Simulation summary

At the HSE06 on r2SCAN geometries level, an O atom (bonded to 1 Ga and 2 Zn; 3.27 Å from the defect) at interstitial H (charge -1; as H on metal; nearest metals Ga at 1.5 Å, Ga at 2.8 Å, Zn at 3.0 Å, Ga at 3.1 Å and Zn at 3.7 Å) in InGaZnO₄ (amorphous, low density, 5.24 g/cm³) (remark: such values missed their lab check; a learned potential made the glass; usually not the lowest form at this charge) shows a nuclear quadrupole coupling constant C_Q of ¹⁷O of 4.91 MHz.
At the ωB97X-D3(BJ) level, gaseous MoMeF2⁻ (quintet, anion of: difluoro(methyl)molybdenum) shows a distance between the molybdenum and carbon atoms of 2.168 Å, a minimum center–ligand bond length r(Mo–F) of 2.025 Å, a largest Mo–F separation between centre and ligand of 2.035 Å, a smallest ∠(C–Mo–F) of 90 °, a largest C–Mo–F bond angle of 118 ° and a F–Mo–F angle of 152 °.
At the PBEsol at r2SCAN's lattice level, the (As_Si + Nᵢ) complex in Si (elemental silicon) (charge 0, Cs symmetry, local vibrational mode: the 2nd highest of 3) shows a harmonic frequency calculated in the 64-atom host supercell with one k-point of 659 1/cm.
According to harmonic transition-state theory on rev-vdW-DF2, the elementary step CF₃C(O)₂CHC(O)CF₂O* + * → CF₃C(O)₂CHC(O)CFO* + F* on Cu(111) (remark: this method missed its lab check on barriers; the saddle is mainly another motion than the bond's breaking) has a log10 of the forward rate coefficient in s⁻¹ at 200 °C of 10.2, a log10 of the forward rate coefficient in s⁻¹ at 300 °C of 10.6, a log10 of the forward rate coefficient in s⁻¹ at 400 °C of 10.9 and a lg(k_rev/s⁻¹) at 300 °C, site-normalised, unit coverages of 4.3.
According to ωB97M-V//r2SCAN+rVV10, the reaction Mg* + SnCl4(g) → [1 Sn in Mg's place, with 2 Cl adsorbed]* + MgCl2(g) at a top Mg atom (originally bonded to 5 O) on clean (100) surface of MgO (1.41 nm² surface cell) (remark: not checked against measurements) has a reaction energy for the conversion step of 0.04 eV.
At the r2SCAN+rVV10 level, one He atom in a-Zr₂Al₂O₇ (lowest-energy site in one cell, centered 2.54 Å from the nearest atom of the pristine glass, shortest contact He–O 2.57 Å) (remark: not checked against measurements; a learned potential made the glass) shows an E_sol (vs. free gas, < 0 if bound) of 0.16 eV and a zero-point vibrational energy (ZPVE) correction to the solution energy of 0.05 eV.
At the r2SCAN+rVV10 level, a full inhibitor layer of phenol (bound by phenol → C6H5O* + H*, opening a bond of the surface) on SiOCH, modeled as methylated amorphous SiO₂ with 2.8 Si-CH₃ and 1.4 OH per nm² (1.45 nm² surface unit cell, packing density 3.4 molecules/nm²) (remark: this method missed its lab check on layers' densities and losses; one patch of a glass that a learned potential made; the slab may have a lower form; this layer may not form) shows a total reaction energy of the layer divided by its number of molecules of -0.80 eV.
According to RPBE//rev-vdW-DF2, the molybdenum (110) surface with adsorbed SiF (surface cell area 1.12 nm²) (remark: at best metastable in rev-vdW-DF2) has an adlayer energy of formation normalized per adsorbate, 14.3 adsorbates per nm², reference gases HF, SiH₄ and H₂ of -1.35 eV.
At the ωB97M-V//ωB97X-D3(BJ) level, the gas-phase dissociation NbCl4(SMe) → NbCl4 + SMe (remark: not checked against measurements) shows a BDE at 0 K of 1.89 eV.
At the RPBE level, Σ3 [11̄0]((775̄)/(1̄ 1̄ 11)) asymmetric tilt GB of fcc Ir (remark: not checked against measurements) shows a work of separation per unit area of 3.69 J m⁻².
At the RPBE level, a Cᵢ center in Ru₂Al₃ [#139] (remark: not checked against measurements) shows a formation energy relative to the most stable C site in the extreme Ru-rich limit, where a native defect has zero formation energy of 0.66 eV, a formation energy relative to the most stable C site in the extreme Al-rich limit, where a native defect has zero formation energy of 0.00 eV and a ΔEf relative to the most stable C site (midpoint chemical potentials) of 0.00 eV.
At the DD-PBE0 on r2SCAN+rVV10 geometries level, rutile TiO2 with 1 Al for Ti and 1 F for O in 8 formula units (lowest arrangement found, (101) film clamped to the lattice of MoO2, space group P1) (remark: not checked against measurements; for one orientation of the dopants) shows a calculated band-gap energy of 3.7 eV.
According to HSE06 (relaxed in HSE06), interstitial H in amorphous In-Ga-Zn oxide (In:Ga:Zn = 1:1:4) (remark: a learned potential made the glass; not checked against measurements; only 11 of 24 sites gave a value; in r2SCAN it would probably ionise first at some sites; a larger cell would probably lower r2SCAN's barrier at most sites) has a standard deviation across sites of the minimum activation energy for a single hop of H from a metal to a hydroxyl, in the -1 charge state of 0.23 eV.
According to r2SCAN+rVV10, EtOH adsorbed on chlorinated monoclinic HfO2(-111), with 2.3 terminal Cl and 6.9 bridging Cl per nm² (molecular adsorption, coverage 0.76 nm⁻²) has a net Bader charge of the adsorbate of 0.04 e and an adsorption-induced change in vacuum level, ΔE_vac of -0.63 eV.
According to PBEsol ΔSCF on r2SCAN+rVV10 geometries, an O atom (bonded to C, and to Al of the surface) of intact adsorbed CF3COOH on clean (0001) face of Al₂O₃ in the alpha phase (at a coverage of 0.73/nm²) (remark: its lab check passed, but had no case like this; at best metastable, as a reacted form is lower; a bond of the surface opens) has an O 1s BE (vs. E_vac of the adsorbate-free surface, one-point calibration to experiment) of 536.62 eV and an EB(O 1s) − EB(substrate O 1s) of 1.16 eV.
At the PBEsol ΔSCF on r2SCAN+rVV10 geometries level, a Si atom (in ClSi; bonded to Cl, and to 3 Ru of the surface) of reacted SiH3Cl (split into ClSi (on Ru) and 3 × H (on Ru)) on clean Ru(0001) (at a coverage of 0.99/nm²) (remark: its lab check passed, but had no case like this; other products may be lower) shows a BE(Si 2p3/2) relative to the Fermi edge with single-line experimental calibration of 99.87 eV.
According to DFT (LDA), polar orthorhombic (Pca21) ZrO2 with Ti on 18.8% of the cation sites (stress-free, one quasi-random Zr26Ti6O64 cell, uniform polarization reversal with oxygen crossing the cation planes, through Pbcm) (remark: the same calculation in r2SCAN+rVV10 missed its lab check; real films switch at far lower fields) has a homogeneous-switching coercive field from the path's steepest slope, forward of 12.1 MV/cm and an intrinsic coercive field from max. dE/dP along the path, backward switching of 11.7 MV/cm.
According to r2SCAN+rVV10//rev-vdW-DF2, SiCl₃OC(CH₃)(CHC(CH₃)(O)) adsorbed on Si-terminated NiSi₂(111) (remark: the same calculation in rev-vdW-DF2 missed its lab check; a lower, chelated state may have been missed) has an adsorption energy E_ads (negative = bound) of -1.86 eV and a ΔE_form against gas-phase CH₄, H₂O, SiH₄, HCl and H₂ of 1.17 eV.
According to DFT-PBEsol, Mn-doped Σ11 (113)[11̄0] symmetric tilt grain boundary in fcc Rh (one segregated atom for every 0.84 nm² of boundary) (remark: the same calculation in r2SCAN missed its lab check) has an E_seg,min (from a bulk Rh substitutional site, negative if bound) of -0.05 eV.
According to transition-state theory on ωB97M-V//r2SCAN+rVV10, C6H6 adsorbed on NH₂/NH-terminated amorphous Si₃N₄ (4.3 NH₂/nm², 4.3 NH/nm²) (1.16 nm² supercell) (remark: not checked against measurements; one patch of a glass that a learned potential made; the slab has a lower form) has an Arrhenius E_des for intact molecular desorption at 250 °C of 0.48 eV, a log10 of the molecular desorption rate constant in s⁻¹ at 150 °C of 9.2, a log10 of the molecular desorption rate constant in s⁻¹ at 250 °C of 10.3, a log10 of the molecular desorption rate constant in s⁻¹ at 350 °C of 11.1 and a log10 of the molecular desorption rate constant in s⁻¹ at 450 °C of 11.6.
According to HSE06 (partly with r2SCAN force constants) + T-matrix and Boltzmann transport, a Pd_Si center in 4H-carborundum (4H phase, 1×10²⁰ defects/cm³ on Si h sites, -1 charge state, spin moment 3 μB each, excluding scattering by free carriers, isotropic average) (remark: the same calculation in r2SCAN missed its lab check on dopants that give free carriers; the defect's scattering is probably a little low; leaves out scattering by the defect's spin or reorientation; from a small supercell, whose images affect the defect strongly) has a κL (300 K, defect IFC perturbation only) of 282 W/(m K).
According to HSE06-D3(BJ)//r2SCAN+rVV10, the reaction SiCl2(g) + Cl* → SiCl3* (insertion in a surface bond) at a surface Si atom on chlorine-covered silicon (001)-2×1 surface with a single subsurface germanium atom immediately under the reacting site (2.36 nm² surface cell) (remark: not checked against measurements) has an adsorption energy of the reactant before it reacts (negative values mean binding) of -0.37 eV and a reaction energy with the separated reactants as the zero of energy, to the product of -1.75 eV.
At the optB88-vdW//rev-vdW-DF2 level, the SiBr₂(CH₃)₂/W(110) adsorption system (remark: the same calculation in rev-vdW-DF2 missed its lab check) shows an adsorption energy E_ads (negative = bound) of -0.95 eV and a ΔE_form (ref. CH₄(g), SiH₄(g), HBr(g), H₂(g)) of -2.36 eV.
According to a collision-limit estimate on ωB97M-V//PBE0-D3(BJ), the gas-phase reaction GeMe3Br → GeMe3 + Br (remark: not checked against measurements) has a log10 of the upper limit to the high-pressure-limit rate constant (s⁻¹) at 200 °C of -23.7, a log10 of the upper limit to the high-pressure-limit rate constant (s⁻¹) at 300 °C of -16.7 and a log10 of the upper limit to the high-pressure-limit rate constant (s⁻¹) at 400 °C of -11.7.
At the PBE0-D3(BJ)//ωB97X-D3(BJ) level, the gas-phase dissociative electron attachment e⁻ + MgH(OMe) → Mg(OMe)⁻ + H (remark: not checked against measurements) shows a 0 K thermochemical limit for the reaction of 1.61 eV.
According to DFT-r2SCAN, InGaZnO₄ (space group R3m) doped with 3.1×10²¹ cm⁻³ F on 6.25% of the O sites (crystal with Ga and Zn in separate layers, periodic array of neutral dopants, site beside 1 Ga and 3 Zn, at the undoped r2SCAN lattice, site symmetry 3m) (remark: not checked against measurements; another form is close in energy, and other methods may prefer it) has a mean bond distance between the fluorine atom and its first neighbours of 2.142 Å, a distance from F to its closest neighboring atom of 2.072 Å, a maximum F–ligand bond length of 2.353 Å, a displacement of the F atom from its ideal lattice site of 0.19 Å, a ⟨dNN⟩ of the replaced atom in the pure host of 1.988 Å and a mean linear eigenstrain of the cell of 0.683 %.
According to DFT-HSE06, Ge_BV_N centre in freestanding single-layer hexagonal BN (remark: not checked against measurements) has a formation energy when neutral (from diamond-structure Ge, α-B and N2 gas) of 8.42 eV.
According to ωB97M-V/SMD//B3LYP-D4, the third transition state in the aqueous cleavage of the Si-O bond of Si(OPO(OH)2)(OSiH3)2-OSiH3 (a cluster model of SiO2) by H3PO4 (3 further explicit waters, etchant at 1 mol/L, associative path; at this point: Si-O breaks) has a bond order (Wiberg) of the Si–O linkage to the departing fragment of 0.25, an IAO-derived charge of the silicon center of 1.90 e and an IAO-derived partial atomic charge on the O being displaced of -0.84 e.
At the scalar-relativistic CCSD(T) level, a free pair of neutral niobium and cadmium atoms (lowest electronic state obtained, classical binary collision, repulsive part of the potential only, energy in the centre-of-mass frame) (remark: not checked against measurements; less sure, as one determinant describes the pair poorly) shows a momentum-transfer cross section at 100 eV of 5.08 Å², a momentum-transfer cross section at 300 eV of 3.19 Å², a momentum-transfer cross section at 1000 eV of 1.83 Å² and a momentum-transfer cross section at 3000 eV of 0.984 Å².
According to HSE06 ΔSCF on r2SCAN+rVV10 geometries, a Cl atom (in Cl3Hf; bonded to Hf; accepting an H bond from O; one of 3 alike) of the adsorbed product of the step O-H* + HfCl4 → O-HfCl3* + HCl on GaN(0001) slab with a mixed top termination of 75% Ga–OH and 25% Ga–H₂O (at a coverage of 0.95/nm²) (remark: its lab check passed, but had no case like this; the slab has an unscreened polarization field; the surface is metastable, as it has a lower form; the slab's own field lowers the top's lines by roughly 0.2 eV against the substrate's; the product may have lower forms) has a Cl 2p3/2 BE (vs. E_vac of the adsorbate-free surface, one-point calibration to experiment) of 203.40 eV.
According to r2SCAN on r2SCAN+rVV10 geometries, a surface Zn atom (bonded to 4 O; 1.2 Å below the adsorbate-free surface's top heavy atom; one of 2 alike) beside the adsorbed product of the step OH* + aniline → NHPh* + H2O on hydroxylated wurtzite ZnO(0001), with 5.6 bridging OH per nm² (coverage 0.92 per nm²) (remark: the slab has an unscreened polarization field; the product may have lower forms) has an atoms-in-molecules (AIM) charge on Zn in the ground state of 1.29 e, a Bader charge on Zn in the core-hole state, including the charge of the hole of 1.84 e and a spread of initial-state Zn 2p3/2 binding-energy shifts over like sites (maximum minus minimum) of 0.12 eV.
According to B2GP-PLYP-D3(BJ)//ωB97X-D3(BJ), the gas-phase dissociative electron attachment e⁻ + WO2(OMe) → WO(OMe) + O⁻ (remark: not checked against measurements) has a 0 K thermochemical limit for the reaction of 6.05 eV.